Calculated properties

When RuTl₂LiCl₆ (space group P-3m1) is calculated with r²SCAN+rVV10, the electric field gradient V_zz at Li is 0.033 ×10²¹ V/m², the electric field gradient asymmetry η at the lithium nucleus is 0.02, the size of the Li NMR quadrupolar coupling C_Q is 0.032 MHz, the frequency of the uppermost Li NQR line is 0.016 MHz, the electric field gradient V_zz at Tl is 2.29 ×10²¹ V/m² and the electric field gradient asymmetry η at the thallium nucleus is 0.89.